Computed values

3C-silicon carbide (F-43m), Ba on the C site; DFT-HSE06; full width at half maximum of the emission band at 300 K for electron capture at charge +3: 0.31 eV